Computed values

| Crystal | Symmetry | Case | Functional | Remark | Result |
|---|---|---|---|---|---|
| isolated W atom adsorbed on Rh(111) covered by two pseudomorphic Cu overlayers | - | - | r2SCAN+rVV10 | this method missed its lab check on metal adatoms; the adatom is metastable, as it's lower once it enters or rearranges the surface; it's partly embedded in the top layer; the program warned about an electronic state; functionals disagree on its spin; the slab's magnetism may be an artefact; the added element's arrangement is assumed | adsorption energy from the free atom (negative if bound) -3.384 eV |
| transition state of the gas-phase ligand exchange WH2Cp2 + AlI3 → WHCp2I + AlHI2 | - | singlet pathway | ωB97X-D3(BJ) | - | W-H distance (breaking bond) 2.42 Å; W-H Mayer bond order (breaking bond) 0.26; Al-I distance (breaking bond) 2.54 Å; Al-I Mayer bond order (breaking bond) 0.86; W-I distance (forming bond) 3.35 Å; W-I Mayer bond order (forming bond) 0.42 |
| monoclinic zirconium oxide | P2<sub>1</sub>/c, #14 | tantalum–strontium complex (Ta<sub>Zr</sub>–Sr<sub>Zr</sub>), charge -2, spin 1/2, about C1 symmetry, nucleus: Sr with 7 O at 2.29 to 2.48 Å, part of the defect, 3.36 Å from the atom with the most spin | r2SCAN on HSE06 geometries | the isotropic part lacks core polarization | isotropic ⁸⁷Sr hyperfine coupling a 0.16 MHz; axial ⁸⁷Sr hyperfine coupling b (A∥ = a + 2b) -0.12 MHz |
| hydroxylated hexagonal La2O3(0001), with 10.0 OH per nm² | - | reaction O-H* + O-AlEt2* → (O)2AlEt* + C2H6 (later ligand exchange; following O-H* + AlEt3 → O-AlEt2* + C2H6; the grafted Al is bonded to one O and one OH of the surface), 1.20 nm² cell | RPBE//r2SCAN+rVV10 | r2SCAN+rVV10 missed its lab check on barriers; may be largely strain; other bonds change too | activation barrier 0.85 eV; reverse barrier (from the adsorbed products) 2.22 eV |
| AlH(CH<sub>3</sub>)<sub>2</sub>Cl* → AlH(CH<sub>3</sub>)Cl* + CH<sub>3</sub>* on Al-terminated Ni<sub>2</sub>Al<sub>3</sub>(10-11) | - | - | harmonic transition-state theory on r2SCAN+rVV10//rev-vdW-DF2 | the same calculation in rev-vdW-DF2 missed its lab check on barriers | log10 of the forward rate constant in s⁻¹ (200 °C) 9.0; log10 of the forward rate constant in s⁻¹ (300 °C) 9.4; log10 of the forward rate constant in s⁻¹ (400 °C) 9.8; log10 of the backward rate constant in s⁻¹ (300 °C, per site at unit coverages) 5.0 |
| magnesium-doped BeO, hexagonal BN-like polymorph with planarity enforced, 8.33% cation-site doping | - | zero stress, one Be<sub>44</sub>Mg<sub>4</sub>O<sub>48</sub> special quasirandom structure (SQS) | PBEsol | not checked against measurements | energy relative to the wurtzite phase 270.3 meV per formula unit |
| diamond (carbon) | - | beryllium–aluminum complex (Be<sub>C</sub>–Al<sub>C</sub>), charge 0, spin 1/2, about Cs symmetry, nucleus: C with 4 C at 1.50 to 1.55 Å, 1.5 Å from the atom with the most spin | PBEsol on HSE06 geometries | - | isotropic ¹³C hyperfine coupling a -8.04 MHz; axial ¹³C hyperfine coupling b (A∥ = a + 2b) 1.44 MHz; net spin on the atom (in its Voronoi cell) 0.006 electrons |
| cubic osmium monosilicide | Pm-3m, #221 | isolated 1.78 nm thick (111) slab, 21-atomic-layer slab, Si termination on both surfaces, 300 K, current ∥ [10-1], atomic-sphere projection | r2SCAN | - | share of the ballistic conductance (layer 7 from the top, Si) 2.2 %; share of the ballistic conductance (layer 8 from the top, Os) 6.2 %; share of the ballistic conductance (layer 9 from the top, Si) 2.0 %; share of the ballistic conductance (layer 10 from the top, Os) 6.5 %; share of the ballistic conductance (layer 11 from the top, Si) 1.9 % |
| Ag_Mo in free-standing monolayer 2H-MoSe<sub>2</sub> | - | - | r2SCAN+rVV10 | a lower bound, as the guest's own compounds aren't counted; not checked against measurements | formation energy when neutral (Mo-rich, with Ag from fcc Ag) 5.60 eV; formation energy when neutral (Se-rich, with Ag from fcc Ag) 3.55 eV |
| mono-F-terminated Si(100)-(2×1) (one F bonded to each dimer atom) | - | etch step F(g) → F (on the site's own Si), with the surface's Ge-Si (the named bond) parted (the first reaction of F• near the Si-Ge back bond of (*Ge)2(*SiF)SiF; Ge in place of two of the site's Si neighbours), 1.18 nm² slab cell | HSE06-D3(BJ)//r2SCAN+rVV10 | not checked against measurements; its electronic state is in doubt | reaction energy (from the separated reactants to the product) -3.62 eV |
| interstitial O near the interface of HfO2 on Si(001) | - | 0.5 Å into the amorphous HfO2 from interface 1, the upper (001) face of Si against HfO2, bonded to 1 Hf + 2 Si at charge 0, bonded to 1 Hf + 1 Si at charge -2 | HISS | one site in one model; includes a wider rearrangement of the stack; its rebonding leaves an atom further out short of a bond; the defect moves or rebonds away from this site; not converged with the cell's size; the same calculation in HSE06 missed its lab check | effective correlation energy U (charge -1) -4.87 eV |
| NiSi | Pnma | Ir migration by the vacancy mechanism, starting from Ir on Si's site and a vacancy of Si, whose lowest pair has Ir moved to Ni's site, axes b < a < c | r2SCAN | - | Bader charge of Ir (at the transition state) -0.93 e; magnetic moment of Ir (at the transition state) 0 μB; relaxation volume (at the transition state) -4.2 Å³; shortest Ir-Ni distance (at the transition state) 2.45 Å; shortest Ir-Si distance (at the transition state) 2.48 Å |